When a C40 tantalum disilicide(10-11) slab (space group P6_422) is calculated with r2SCAN, the γ_surf is 1.99 J m-2.
When an In2AsSe(001) slab (space group P4/mmm) is calculated with r2SCAN, the γ_surf is 0.37 J m-2.
We ran r2SCAN on Nd2PdSi3 (space group P6/mmm) and found that its avg. screening shift (Pd 3d5/2) is 0.68 eV.
When the (121) surface of Ag2GaAlSe4 (space group I-4) is calculated with r²SCAN+rVV10, the γ_surf is 0.62 J m-2.
We ran HSE06 on TiGeO4 (space group P2/c) (temperature: 300) and found that its c-axis κ_l at room temperature obtained by solving the BTE at the HSE06 level is 12.38 W/(m K).
When a DyZrB4(10-12) slab (space group P6/mmm) is calculated with r2SCAN, the γ_surf is 2.41 J m-2.
When Ti2C (space group P42/mnm) is calculated with r2SCAN, the ΔH_f is -0.73 eV atom⁻¹.
We ran HSE06, of the electrons alone, at long wavelengths on thallium niobate (TlNbO3) (space group Fd-3m) and found that its birefringence Δn is 0.000 and its optical index n is 2.524.
We ran r2SCAN on Mg2BeP2 (space group P6_3/mmc) and found that its calculated Kane parameter E_p for the transition across the lowest direct bandgap is 0.00 eV.
When magnesium peroxide (MgO2) (space group Pnnm) is calculated with r2SCAN, the mass density is 3.25 g/cm³, the signed distance to the hull of all other phases (positive above) is 148 meV atom⁻¹ and the atomisation energy per atom is 4.31 eV atom⁻¹. When MgO2 (Pa-3) is measured, the density is 3.3 g/cm³ and the cohesive energy is 303.6 kcal/mol (single crystal, atomization enthalpy at 298.15 K).
When CsMoOBr2F3 (space group C2/m) is calculated with HSE06, the calculated lowest direct bandgap is 2.32 eV.
We ran r2SCAN on Gd3BiMnTi3O14 (space group R-3m) and found that its G-modulus is 102 GPa and its Young's modulus (Y) is 263 GPa.
When an In4Bi3(170) slab (space group Cmcm) is calculated with r²SCAN+rVV10, the E_vac − E_F is 4.17 eV.
We ran a learned potential, on a structure that the potential relaxed and DFT didn't on MgPd3B (space group P2_13) and found that its MLIP-relaxed volume (no DFT relaxation) is 15.04 A^3/atom, its MLIP formation energy (MLIP-relaxed structure, no DFT relaxation) is -0.361 eV atom⁻¹ and its MLIP energy above competing phases (MLIP-relaxed structure, no DFT relaxation) is 197 meV atom⁻¹.
We ran r2SCAN on Al3Zr7N11 (space group P31m) and found that its magnetic moment per atom is 0.00 μB/atom.
When HfSiO4 (space group I41/amd) is calculated with DD-RSH-CAM with spin-orbit coupling, the calculated excess of the smallest direct bandgap over the fundamental bandgap at the DD-RSH-CAM level is 0.41 eV.